crystal, symmetry, functional, formation energy from the elements [eV atom⁻¹], expt.
Cd₂ZnS₂Te, "Imm2, no. 44", r2SCAN meta-GGA, -0.72, -
titanium(IV) oxide(B), -, DFT (PBEsol), -3.13, TiO2 (phase not stated): formation enthalpy = -226 kcal/mol (298 K)
NiAu₂Zn₃, "P4/mmm, no. 123", WC, -0.26, -
Ni5Au, P4/mmm, DFT-LDA, 0.11, -
Ag₂In₂TeSe₃, "C2, no. 5", PET-OMAD-S+D3(BJ) (machine-learned potential), -0.23, -
Zn4STe3, P3m1, optB88-vdW, -0.55, -
Sr₂CaAu, "Amm2, no. 38", r2SCAN meta-GGA, -0.39, -
YPd₅Sb, "P4/mmm, no. 123", r2SCAN meta-GGA, -0.72, -